Simulation summary

A Fe interstitial defect (Fe_i) in Si (charge +1, spin 3/2, about C3v symmetry, nucleus: Si with 4 Si at 2.35 to 2.36 Å, 4.53 Å from the atom with the most spin, mean of 3 alike) was studied in r²SCAN on HSE06 geometries (remark: the isotropic part lacks core polarization), where its Si-29 contact hyperfine constant equals -2.46 MHz and its ²⁹Si anisotropic hyperfine parameter b (with A∥ = a + 2b) equals -0.36 MHz.
Within r²SCAN on HSE06 geometries, Si on Al's site next to a vacancy of Al in α-Al2O3 [R-3c] (charge +1, spin 3/2, about C3 symmetry, nucleus: Si with 6 O at 1.77 to 1.87 Å, part of the defect, 3.8 Å from the atom with the most spin) (remark: the ground state is unsure; the isotropic part lacks core polarization) is found to have a Si-29 contact hyperfine constant of 1.38 MHz and a ²⁹Si anisotropic hyperfine parameter b (with A∥ = a + 2b) of -0.15 MHz.
Within DD-PBE0 on HSE06 geometries, an O–Ge defect pair (O_i–Ge_Si) in beta-Si3N4 [P63/m, no. 176] (charge -1, spin 1/2, about C1 symmetry, nucleus: Si with 4 N at 1.71 to 1.74 Å, 2.84 Å from the atom with the most spin) (remark: this charge is never the stable one; the isotropic part lacks core polarization) is found to have a Si-29 contact hyperfine constant of 2.45 MHz and a ²⁹Si anisotropic hyperfine parameter b (with A∥ = a + 2b) of -0.86 MHz.
Within DD-PBE0 on HSE06 geometries, an As–Al defect pair (AsSi–AlSi) in low quartz (SiO2) (charge +1, spin 1/2, about C1 symmetry, nucleus: Si with 4 O at 1.59 to 1.68 Å, 1.68 Å from the atom with the most spin) (remark: HSE06, which gave the structure, may spread the hole too far; the isotropic part lacks core polarization) is found to have a Si-29 contact hyperfine constant of 33.2 MHz and a ²⁹Si anisotropic hyperfine parameter b (with A∥ = a + 2b) of -0.83 MHz.
Within PBEsol on HSE06 geometries, a vacancy–P defect pair (VC–PC) in 4H-SiC (4H polytype, charge +2, spin 1/2, on the quasi-cubic site of C and the quasi-cubic site of C, about C1 symmetry, nucleus: Si with 3 C at 1.84 to 1.88 Å, 3.23 Å from the atom with the most spin) (remark: the isotropic part lacks core polarization) is found to have a Si-29 contact hyperfine constant of -80.8 MHz and a ²⁹Si anisotropic hyperfine parameter b (with A∥ = a + 2b) of -17.5 MHz.
A silicon–nitrogen divacancy (VSi–VN) in sinoite (Si2N2O) (charge 0, spin 1/2, about C1 symmetry, nucleus: Si with 1 O at 1.63 Å and 3 N at 1.72 to 1.73 Å, 3.71 Å from the atom with the most spin) was studied in HSE06 (remark: the isotropic part lacks core polarization), where its Si-29 contact hyperfine constant equals 1.46 MHz and its ²⁹Si anisotropic hyperfine parameter b (with A∥ = a + 2b) equals -0.26 MHz.
A silicon–germanium divacancy (VSi–VGe) in zinc-blende SiGe (an ordered alloy, charge -2, spin 1, about Cs symmetry, nucleus: Si with 4 Ge at 2.40 to 2.42 Å, 2.42 Å from the atom with the most spin, mean of 2 alike) was studied in r²SCAN on HSE06 geometries (remark: the isotropic part lacks core polarization), where its Si-29 contact hyperfine constant equals -11.6 MHz and its ²⁹Si anisotropic hyperfine parameter b (with A∥ = a + 2b) equals -2.42 MHz.